Simulation summary

| formula | symmetry | theory | bulk modulus [GPa] |
|---|---|---|---|
| lanthanum ruthenium antimonide LaRu2Sb2 | P4/nmm | r²SCAN | 133 |
| Br2Mn4O7SiTe | P2_1/m | r²SCAN+U+rVV10 | 67 |
| TaMoCN | Imm2 | r²SCAN | 359 |
| iron aluminum silicide Fe2AlSi | Pm-3m | r²SCAN | 235 |
| intermetallic La4Pt2Au3 | P-3m1 | r²SCAN | 72 |
| As4Be2GeSi | I-4 | r²SCAN | 80 |
| intermetallic HfZr2Cu3Al3 | Amm2 | r²SCAN | 136 |
| intermetallic Ta5Nb4Pd | P4/mmm | r²SCAN | 194 |
| NbS2Br2 | P-1 | r²SCAN+rVV10 | 27 |
| intermetallic Cu2TiGa | Fm-3m | r²SCAN | 151 |
| barium iridium zinc nitride Ba2IrZnN | P4/mmm | r²SCAN+rVV10 | 67 |
| Cs4Co3F10 | P-1 | r²SCAN+U | 38 |
| intermetallic Y3CoBi | P2_1/m | r²SCAN+rVV10 | 64 |
| BaCu2(PO4)2 | P-1 | r²SCAN | 66 |
| Sr2NiIrGe2 | Ibam | r²SCAN+rVV10 | 34 |
| C9H8BrNO2 | P-1 | r²SCAN+rVV10 | 15 |
| SrLa2Ta2N6 | I4/mmm | r²SCAN | 141 |
| intermetallic CoPd4Pt | C2/m | r²SCAN | 193 |
| lithium indium gallium telluride Li2InGaTe4 | I-4 | r²SCAN+rVV10 | 30 |
| rubidium manganese fluoride Rb4MnF6 | R-3c | r²SCAN+U | 31 |
| intermetallic Ca2MgPt2Al3 | Cm | r²SCAN | 62 |
| In2SbAs | P-4m2 | r²SCAN+rVV10 | 52 |
| Co3Cr3Te2O16 | Cm | r²SCAN+U | 132 |
| intermetallic Zr4CoGa3 | Pmm2 | r²SCAN | 122 |
| intermetallic Sc5RhGa4 | P4/mmm | r²SCAN | 93 |
| silver titanium fluoride AgTiF6 | P-1 | r²SCAN | 20 |
| TmAgSn | P63mc | r²SCAN | 81 |
| intermetallic Sr2ZnAl | Amm2 | r²SCAN | 29 |
| MgO20P4V4 | P-1 | r²SCAN+U | 107 |
| manganese palladium oxide MnPdO6 | P1 | r²SCAN+rVV10 | 53 |
| intermetallic YScPdPt | Amm2 | r²SCAN | 107 |
| intermetallic Ca3LaIr2 | C2/m | r²SCAN | 49 |